r2SCAN+rVV10 predicts that an AlSb(110) (F4̄3m)/Sc₂Se₃(001) (Fddd) junction has a work of separation of 0.38 J/m², a shortest distance across of 2.46 Å and an interface dipole of -0.10 eV.